Calculated properties

Calculations on double-layer SnS2 with a 180° interlayer rotation and atomic planes stacked AbC CbA from bottom to top (at -4% biaxial strain, sites lettered from the bottom, anions in capitals) with HSE06-D3(BJ) on r²SCAN+rVV10 geometries (remark: not checked against measurements; sensitive to the layer spacing, which this method didn't relax) yield a relative energy ΔE (reference: AbC AcB stacking) of 95.79 meV per unit cell. Calculations on an antiparallel ZrSe2 bilayer at the midpoint of the sliding path from AbC AcB to AbC BaC (at +4% biaxial strain, sites lettered from the bottom, anions in capitals) with HSE06-D3(BJ) on r²SCAN+rVV10 geometries (remark: not checked against measurements; sensitive to the layer spacing, which this method didn't relax) yield a relative energy ΔE (reference: AbC AcB stacking) of 25.12 meV per unit cell. With r²SCAN+rVV10, we obtain for an antiparallel PtSe2 bilayer at the midpoint of the sliding path from AbC AcB to AbC BaC (at +2% biaxial strain, sites lettered from the bottom, anions in capitals) (remark: not checked against measurements) a relative energy ΔE (reference: AbC AcB stacking) of 28.46 meV per unit cell and a d_int (distance between the layers' facing atomic planes) of 3.044 Å. Calculations on double-layer SnSe2 with a 180° interlayer rotation and atomic planes stacked AbC CbA from bottom to top (sites lettered from the bottom, anions in capitals) with DFT (LDA) (remark: not checked against measurements) yield a relative energy ΔE (reference: AbC AcB stacking) of 114.89 meV per unit cell and a d_int (distance between the layers' facing atomic planes) of 3.745 Å. Calculations on double-layer PtS2 with a 180° interlayer rotation and atomic planes stacked AbC CbA from bottom to top (at +4% biaxial strain, sites lettered from the bottom, anions in capitals) with DFT (LDA) (remark: not checked against measurements) yield a relative energy ΔE (reference: AbC AcB stacking) of 139.58 meV per unit cell and a d_int (distance between the layers' facing atomic planes) of 3.601 Å. Calculations on double-layer HfSe2 with a 180° interlayer rotation and atomic planes stacked AbC CbA from bottom to top (sites lettered from the bottom, anions in capitals) with HSE06-D3(BJ) on r²SCAN+rVV10 geometries (remark: not checked against measurements; sensitive to the layer spacing, which this method didn't relax) yield a relative energy ΔE (reference: AbC AcB stacking) of 114.59 meV per unit cell. Calculations on an antiparallel HfS2 bilayer at the midpoint of the sliding path from AbC AcB to AbC BaC (at +2% biaxial strain, sites lettered from the bottom, anions in capitals) with r²SCAN+rVV10 (remark: not checked against measurements) yield a relative energy ΔE (reference: AbC AcB stacking) of 12.45 meV per unit cell and a d_int (distance between the layers' facing atomic planes) of 3.183 Å. With optB86b-vdW, we obtain for an antiparallel bilayer of SnSe2 on HfSe2 midway between AbC AcB and AbC BaC stacking (sites lettered from the bottom, anions in capitals, strained to a common lattice) (remark: not checked against measurements; sensitive to the choice of valence shells) a relative energy ΔE (reference: AbC AcB stacking) of 19.52 meV per unit cell and a d_int (distance between the layers' facing atomic planes) of 3.176 Å.